Simulation summary

Q: What does r2SCAN+rVV10 give for wurtzite ZnS with Mg on 25% of the cation sites (stress-free, one quasi-random Zn36Mg12S48 cell)?
A: The mean BEC of Zn perpendicular to c is 1.92 e, the mean Born dynamical charge of Zn along [0001] or [001] (c axis) is 2.01 e, the mean BEC of Mg perpendicular to c is 1.93 e, the mean Born dynamical charge of Mg along [0001] or [001] (c axis) is 2.02 e, the mean BEC of S perpendicular to c is -1.92 e and the mean Born dynamical charge of S along [0001] or [001] (c axis) is -2.01 e.